Calculated properties

A PKA on the O sublattice of Al<sub>2</sub>O<sub>3</sub> (corundum lattice, primary knock-on atom with 4 bonds to Al, 190-atom simulation cell at 0 K, initial velocity along [-0.77 -0.23 1 0.05], 53° off the direction of a bond partner, impact parameter 0.6 Å for the O atom 2.5 Å ahead, one run at a recoil energy of 24.8 eV) was studied in DFT-r2SCAN (remark: not checked against measurements), where its potential energy over the perfect crystal's (at the trajectory's highest frame) equals 20.34 eV.

Within ωB97M-V/SMD//B3LYP-D4 with no outer waters, aqueous [In(NH2OH)(H2O)5]³⁺ (octahedral, singlet, ligand bound by 1 O on N, protonated at amine N; ligand, in any protonation state: hydroxylamine) is found to have a Wiberg bond order from In to the ligand's O on N of 0.47, a lowest Wiberg bond order from In to water of 0.29 and a highest Wiberg bond order from In to water of 0.32.

Within RPBE, Ti–Si vacancy pair in TiSi<sub>2</sub> [Fddd] (a shortest, b intermediate, c longest) (remark: the same calculation in r2SCAN missed its lab check on diffusion in compounds) is found to have an effective formation energy (stoichiometric crystal at 300 °C) of 4.16 eV.

a 2-QL In<sub>2</sub>S<sub>3</sub> film (α-In<sub>2</sub>Se<sub>3</sub> prototype) with AcBbA–BcCaB stacking and a tetrahedral–tetrahedral interface (stacking written from the bottom layer up, anion sites capitalized, field-effect doping with two symmetric gates, 300 K electronic temperature, no relaxation upon doping, top vacuum referenced to bottom vacuum, both extrapolated to the midpoint between the two surface atomic planes) was studied in r2SCAN+rVV10 (remark: this method missed its lab check), where its electrostatic potential step with 3×10¹³ electrons per cm² equals 4.0 mV.

Within RPBE ΔSCF on r2SCAN+rVV10 geometries, an F atom (in C4F6; bonded to C, and to Ti of the surface; one of 2 alike) of reacted octafluorocyclobutane (split into C4F6 (on Ti) and 2 × F (on Ti)) on bare TiN(100) (coverage 0.86 per nm²) (remark: not checked against measurements; other products may be lower) is found to have a core-level F 1s binding-energy shift (relative to F bonded to C in gaseous C4F8, after adding the adsorbate-free surface's work function) of -3.54 eV.

an adsorbed layer of CH on Si-terminated NbSi<sub>2</sub>(10-12) (1.53 nm² surface supercell) was studied in rev-vdW-DF2 (remark: not checked against measurements; the surface itself rearranges), where its mean formation energy per adsorbate (7.8 per nm², against CH4(g) and H2(g)) equals 1.21 eV, its mean formation energy per adsorbate (9.8 per nm², against CH4(g) and H2(g)) equals 1.30 eV and its mean formation energy per adsorbate (10.4 per nm², against CH4(g) and H2(g)) equals 1.33 eV.

the gas-phase reaction GaCl2(NiPr2) → GaHCl2 + iPrN=CMe2 was studied in transition-state theory on ωB97M(2)//PBE0-D3(BJ) (remark: not checked against measurements), where its log10 of the high-pressure rate constant in s⁻¹ (200 °C) equals -3.6, its log10 of the high-pressure rate constant in s⁻¹ (300 °C) equals -0.6 and its log10 of the high-pressure rate constant in s⁻¹ (400 °C) equals 1.5.

Within r2SCAN on r2SCAN+rVV10 geometries, one HCl molecule in borophosphosilicate glass with a 3:2:14 molar ratio of boron to phosphorus to silicon (model composition Si<sub>28</sub>B<sub>6</sub>P<sub>4</sub>O<sub>75</sub>) (bottleneck ring of one model cell (5 Si, 1 B, 1 P, 7 O), center-to-nearest-atom distance 2.22 Å in the undisturbed glass, minimum contact distance 2.19 Å (H···O)) (remark: not checked against measurements; the glass is a bond-switching model; for the intact gas, which may also react with the glass) is found to have a barrier to permeation (highest point of the easiest path through the glass, relative to the free gas) of 1.23 eV and a barrier to diffusion (highest point of the easiest path through the glass, relative to the lowest site) of 1.53 eV.

a 6-atom Sb nanocluster on the CH<sub>3</sub>-capped Si(111) surface, one CH<sub>3</sub> per top Si atom (not reacted with the substrate) was studied in rev-vdW-DF2 (remark: the same calculation in r2SCAN+rVV10 missed its lab check), where its energy of the heaped or upright form less the flat-lying form equals -1.94 eV.

Within ωB97M-V//ωB97X-D3(BJ), the electron-induced dipolar dissociation of gaseous WOF<sub>2</sub> into O⁻ and WF<sub>2</sub>⁺ (remark: not checked against measurements) is found to have a thermochemical threshold energy at 0 K of 14.51 eV.

Within HSE06 ΔSCF on r2SCAN+rVV10 geometries, an F atom (in a molecule with no bond to the surface; bonded to C; one of 6 alike) of intact adsorbed hexafluoroacetylacetone (enol) on am-SiO<sub>2</sub> with a surface concentration of 4.1 Si-CH<sub>3</sub> moieties per nm² (adsorbed at an areal density of 0.69/nm²) (remark: its lab check passed, but had no case like this; one small patch, and a learned potential made the glass; at best metastable, as a reacted form is lower) is found to have a core-level F 1s binding energy (from the vacuum level of the adsorbate-free surface, calibrated to one measured line) of 693.42 eV.

Randomly distributed substitutional Al on Re sites in Al<sub>6</sub>Re [Cmcm] (43% of Re sites, equivalent to 6.1 per 100 total lattice sites, no thermal vibrations, isotropic average) was studied in LDA + Kubo-Greenwood on PBEsol geometries (remark: not checked against measurements; the perfect host distorts too), where its residual resistivity equals 80.8 μΩ cm and its residual resistivity per defect concentration equals 13 μΩ cm per % of sites.